Computed values

compound	symmetry	functional	formation enthalpy [eV atom⁻¹]
tetragonal AuBa₂In₄Zn₃	No. 115	r2SCAN meta-GGA	-0.45
tetragonal AgLaSb₂	No. 129	r2SCAN+rVV10	-0.86
cubic CuF₁₂K₄Ni₃	No. 229	r2SCAN+U	-2.59
K4Ti3S14	C2/c	r2SCAN meta-GGA	-1.16
tetragonal FeNbRh₆	No. 123	r2SCAN meta-GGA	-0.34
triclinic BrErO₄W	No. 2	r2SCAN meta-GGA	-2.76
monoclinic Li₂S₄SbTb	No. 10	r2SCAN meta-GGA	-1.42
Ga2(TeO3)3·3H2O	R3c	r2SCAN meta-GGA	-1.27
triclinic Rh₂Zr₁₃	No. 2	r2SCAN meta-GGA	-0.20
tetragonal ordered Ba₀.₅Ca₀.₅Mg	No. 123	r2SCAN meta-GGA	-0.06
rhombohedral B₂MgMn₂O₆	No. 148	r2SCAN+U	-2.55
hexagonal O₃RuSr	No. 186	r2SCAN meta-GGA	-1.96